First-principles data

r²SCAN predicts that Rh₃Cr (P6₃/mmc) has a zz component of the Cr electric-field-gradient tensor in its principal axis system of -0.05 ×10²¹ V/m², a (Vxx − Vyy)/Vzz at the Cr site of 0.00, a size of the Cr NMR quadrupolar coupling CQ of 0.169 MHz, a highest nuclear quadrupole resonance frequency of chromium of 0.085 MHz, a zz component of the Rh electric-field-gradient tensor in its principal axis system of -0.89 ×10²¹ V/m² and a (Vxx − Vyy)/Vzz at the Rh site of 0.77.